r²SCAN-D4//ωB97X-D3(BJ) run on gas-phase reaction HfCpCl3 + Si(OH)(OSiH3)3 → Hf(OSi(OSiH3)3)Cl3 + CpH, second reactant: a molecular model of a lone silanol; surface modeled: silica (remark: not checked against measurements; another of the model's groups binds in the highest saddle, which may lie too low) finished: activation enthalpy at 298 K relative to the separated reactants on the singlet surface = 32.1 kJ mol⁻¹
PBE0-D3(BJ) run on the gas-phase reaction InMe2(dmp) + H2O → InMe(OH)(dmp) + CH4, dmp: 3-dimethylaminopropyl (remark: not checked against measurements; the barrier from the reactants' complex may be much higher) finished: enthalpy of activation, ΔH‡, at T = 298 K for a single step, with separated reactants as the zero of enthalpy = 57.5 kJ mol⁻¹, ΔS_act at 298 K, 1 bar (one step, reactants at infinite separation) = -149 J/(mol K)
ωB97M-V//ωB97X-D3(BJ) run on gas-phase reaction Hf(CH3O)(MeCp)2(CH3) + SiH3NHSiH3 → Hf(N(SiH3)2)(CH3O)(MeCp)(CH3) + MeCpH, second reactant: a molecular model of an imide bridge; surface modeled: silicon nitride; MeCpH: 1-methylcyclopentadiene (remark: not checked against measurements) finished: activation enthalpy at 298 K relative to the separated reactants on the singlet surface = 112.8 kJ mol⁻¹
CCSD(T)//ωB97X-D3(BJ) run on homogeneous gas reaction in which TaF5 and SiH2Cl2 swap ligands to yield TaClF4 and SiH2ClF (remark: not checked against measurements; its basis overbinds saddles with such heavy atoms, so the barrier is probably too low) finished: activation enthalpy at 298 K relative to the separated reactants on the singlet surface = 32.1 kJ mol⁻¹
RPBE//PBE0-D3(BJ) run on gas-phase reaction Si(CH3)3(N(CH3)2) → Si(CH2)(CH3)(N(CH3)2) + CH4 (remark: the same calculation in ωB97M-V missed its lab check on main-group barriers) finished: enthalpy barrier at 298 K for one step = 315.9 kJ mol⁻¹
r²SCAN-D4//PBE0-D3(BJ) run on gas-phase reaction SiMe3(NEt2) → SiHMe3 + EtN=CHMe (remark: not checked against measurements) finished: one-step enthalpic barrier at 298 K = 316.2 kJ mol⁻¹
CCSD(T)//PBE0-D3(BJ) run on gas-phase reaction Sc(N(CH3)2)3 → ScH(N(CH3)2)2 + CH3NCH2 (remark: the same calculation in ωB97M-V missed its lab check on main-group barriers; the saddle lies below the separated products) finished: enthalpy barrier at 298 K for one step = 109.5 kJ mol⁻¹
ωB97M-V//ωB97X-D3(BJ) run on OsO4 + H2 → OsO2(OH)2 (addition, gas phase) (remark: not checked against measurements) finished: activation enthalpy at 298 K relative to the separated reactants on the singlet surface = 100.1 kJ mol⁻¹
ωB97M-V//PBE0-D3(BJ) run on gas-phase reaction ScMe3 + H2O → ScMe2(OH) + CH4 (remark: not checked against measurements; the reactants first form a complex; the barrier from the reactants' complex may be much higher) finished: enthalpy of activation, ΔH‡, at T = 298 K for a single step, with separated reactants as the zero of enthalpy = -90.4 kJ mol⁻¹, one-step free-energy barrier at T = 298 K and p = 1 bar, measured from the isolated reactants = -44 kJ mol⁻¹, one-step free-energy barrier at T = 500 K and p = 1 bar, measured from the isolated reactants = -12 kJ mol⁻¹, one-step free-energy barrier at T = 700 K and p = 1 bar, measured from the isolated reactants = 19 kJ mol⁻¹
PBE0-D3(BJ) run on gas-phase reaction InMe3 + H2O → InMe2(OH) + CH4 (remark: not checked against measurements; the barrier from the reactants' complex may be much higher) finished: enthalpy of activation, ΔH‡, at T = 298 K for a single step, with separated reactants as the zero of enthalpy = 32.6 kJ mol⁻¹, ΔS_act at 298 K, 1 bar (one step, reactants at infinite separation) = -142 J/(mol K)
PBE0-D3(BJ) run on the gas-phase reaction TeEt2 → TeHEt + C2H4 (remark: not checked against measurements) finished: one-step enthalpic barrier at 298 K = 231.9 kJ mol⁻¹, molar entropy of activation for one step at 298 K and 1 bar = 10 J/(mol K)
PBE0-D3(BJ) run on gas-phase reaction Ga(iPr)3 → GaH(iPr)2 + propene (remark: the same calculation in ωB97M-V missed its lab check) finished: one-step enthalpic barrier at 298 K = 130.1 kJ mol⁻¹, molar entropy of activation for one step at 298 K and 1 bar = -10 J/(mol K)
PW6B95-D3(BJ)//ωB97X-D3(BJ) run on the gas-phase reaction MoCl5 + cyclo[NHSiH2NHSiH2] → Mo(cyclo[NSiH2NHSiH2])Cl4 + HCl, second reactant: a molecular model of a silazane ring of two Si; surface modeled: silicon nitride (remark: not checked against measurements; a structure keeps a stray imaginary mode) finished: activation enthalpy ΔH‡ at 298 K for the doublet pathway from isolated reactants = -10.6 kJ mol⁻¹
ωB97M-V//PBE0-D3(BJ) run on gas-phase reaction Hf(MeCp)2Me(OMe) + H2O → Hf(MeCp)Me(OH)(OMe) + MeCpH (remark: not checked against measurements; the barrier from the reactants' complex may be much higher) finished: enthalpy of activation, ΔH‡, at T = 298 K for a single step, with separated reactants as the zero of enthalpy = 81.2 kJ mol⁻¹, one-step free-energy barrier at T = 298 K and p = 1 bar, measured from the isolated reactants = 125 kJ mol⁻¹, one-step free-energy barrier at T = 500 K and p = 1 bar, measured from the isolated reactants = 157 kJ mol⁻¹, one-step free-energy barrier at T = 700 K and p = 1 bar, measured from the isolated reactants = 189 kJ mol⁻¹
r²SCAN-D4//PBE0-D3(BJ) run on gas-phase reaction Al(CH3)2I → Al(CH2)I + CH4 (remark: the same calculation in ωB97M-V missed its lab check on main-group barriers) finished: enthalpy barrier at 298 K for one step = 313.4 kJ mol⁻¹
r²SCAN+rVV10//PBE0-D3(BJ) run on gas-phase reaction Al(CH3CH(CH2)CH3)Br2 → Al(CH3)Br2 + CH3CHCH2 (remark: the same calculation in ωB97M-V missed its lab check on main-group barriers) finished: enthalpy barrier at 298 K for one step = 127.8 kJ mol⁻¹
ωB97M-V//PBE0-D3(BJ) run on gas-phase reaction Mo(OEt)6 + NH3 → Mo(NH2)(OEt)5 + EtOH (remark: not checked against measurements; the barrier from the reactants' complex may be much higher) finished: enthalpy of activation, ΔH‡, at T = 298 K for a single step, with separated reactants as the zero of enthalpy = 94.0 kJ mol⁻¹, one-step free-energy barrier at T = 298 K and p = 1 bar, measured from the isolated reactants = 145 kJ mol⁻¹, one-step free-energy barrier at T = 500 K and p = 1 bar, measured from the isolated reactants = 180 kJ mol⁻¹, one-step free-energy barrier at T = 700 K and p = 1 bar, measured from the isolated reactants = 213 kJ mol⁻¹
PBE0-D3(BJ) run on gas-phase reaction Al(iPr)Cl2 → AlHCl2 + propene (remark: the same calculation in ωB97M-V missed its lab check) finished: one-step enthalpic barrier at 298 K = 140.9 kJ mol⁻¹, molar entropy of activation for one step at 298 K and 1 bar = -14 J/(mol K)
r²SCAN-D4//PBE0-D3(BJ) run on gas-phase reaction Ir(MeCp)(C2H4)2 + NH3 → Ir(NH2)(C2H4)2 + MeCpH (remark: not checked against measurements; the saddle lies below the separated products; the barrier from the reactants' complex may be much higher) finished: enthalpy of activation, ΔH‡, at T = 298 K for a single step, with separated reactants as the zero of enthalpy = 125.6 kJ mol⁻¹
r²SCAN-D4//ωB97M-V run on gas-phase reaction Ru(acac)2(cod) + H2 → RuH(acac)(cod) + Hacac, acac: acetylacetonato, cod: 1,5-cyclooctadiene (remark: not checked against measurements; oxidative addition wasn't searched) finished: enthalpy of activation, ΔH‡, at T = 298 K for a single step, with separated reactants as the zero of enthalpy = 90.3 kJ mol⁻¹
ωB97M(2)//PBE0-D3(BJ) run on the gas-phase reaction Rh(acac)(cod) + H2 → RhH(cod) + Hacac, acac: acetylacetonato, cod: 1,5-cyclooctadiene (remark: not checked against measurements; the saddle lies below the separated products; oxidative addition wasn't searched) finished: enthalpy of activation, ΔH‡, at T = 298 K for a single step, with separated reactants as the zero of enthalpy = 121.4 kJ mol⁻¹
PBE0-D3(BJ)//ωB97X-D3(BJ) run on gas-phase ligand exchange WH2Cp2 + AlCl3 → WHCp2Cl + AlHCl2 (remark: not checked against measurements; the saddle lies below the separated products) finished: activation enthalpy at 298 K relative to the separated reactants on the singlet surface = 29.7 kJ mol⁻¹
r²SCAN+rVV10//PBE0-D3(BJ) run on gas-phase reaction Ru(C2H5)Cp(CO)2 → RuHCp(CO)2 + C2H4 (remark: the same calculation in ωB97M-V missed its lab check on main-group barriers; a bond opens before this saddle, over an unknown barrier) finished: enthalpy barrier at 298 K for one step = 195.1 kJ mol⁻¹
PBE0-D3(BJ) run on gas-phase reaction GaMe2Cl + NH3 → GaMeCl(NH2) + CH4 (remark: not checked against measurements; the barrier from the reactants' complex may be much higher) finished: enthalpy of activation, ΔH‡, at T = 298 K for a single step, with separated reactants as the zero of enthalpy = 70.6 kJ mol⁻¹, ΔS_act at 298 K, 1 bar (one step, reactants at infinite separation) = -148 J/(mol K)
PBE0-D3(BJ)//ωB97X-D3(BJ) run on gas-phase reaction WCl5 + B(OH)(OSiH3)2 → W(OB(OSiH3)2)Cl4 + HCl, second reactant: a molecular model of boron's hydroxyl; surface modeled: silica (remark: not checked against measurements; strong spin-orbit coupling is left out) finished: activation enthalpy ΔH‡ at 298 K for the doublet pathway from isolated reactants = 8.8 kJ mol⁻¹
r²SCAN-D4//PBE0-D3(BJ) run on gas-phase reaction Ta(NtBu)(NMe2)3 → Ta(NtBu)H(NMe2)2 + MeN=CH2 (remark: not checked against measurements; the saddle lies below the separated products) finished: one-step enthalpic barrier at 298 K = 178.4 kJ mol⁻¹
CCSD(T)//PBE0-D3(BJ) run on gas-phase reaction SnMe3(O2CH) → SnHMe3 + CO2 (remark: not checked against measurements) finished: one-step enthalpic barrier at 298 K = 171.1 kJ mol⁻¹
ωB97M(2)//PBE0-D3(BJ) run on gas-phase reaction HfI4 + H2S → HfI3(SH) + HI (remark: not checked against measurements; the barrier from the reactants' complex may be much higher) finished: enthalpy of activation, ΔH‡, at T = 298 K for a single step, with separated reactants as the zero of enthalpy = 74.3 kJ mol⁻¹
r²SCAN-D4//PBE0-D3(BJ) run on gas-phase reaction Zr(OtBu)4 + H2S → Zr(OtBu)3(SH) + tBuOH (remark: not checked against measurements; the saddle lies below the separated products; the barrier from the reactants' complex may be much higher) finished: enthalpy of activation, ΔH‡, at T = 298 K for a single step, with separated reactants as the zero of enthalpy = -7.2 kJ mol⁻¹
PBE0-D3(BJ) run on gas-phase reaction Hf(NEtMe)4 + HF → HfF(NEtMe)3 + HNEtMe (remark: not checked against measurements; the reactants first form a complex; a lower saddle may have been missed; the barrier from the reactants' complex may be much higher) finished: enthalpy of activation, ΔH‡, at T = 298 K for a single step, with separated reactants as the zero of enthalpy = -52.0 kJ mol⁻¹, ΔS_act at 298 K, 1 bar (one step, reactants at infinite separation) = -156 J/(mol K)
PBE0-D3(BJ) run on gas-phase reaction GeH3(OSiMe3) → GeH2 + SiMe3(OH) (remark: not checked against measurements) finished: one-step enthalpic barrier at 298 K = 233.1 kJ mol⁻¹, molar entropy of activation for one step at 298 K and 1 bar = -7 J/(mol K)
r²SCAN-D4//PBE0-D3(BJ) run on the gas-phase reaction PH2Ph → PH + C6H6 (remark: not checked against measurements; a structure keeps a stray imaginary mode; the products need a change of spin) finished: one-step enthalpic barrier at 298 K = 220.5 kJ mol⁻¹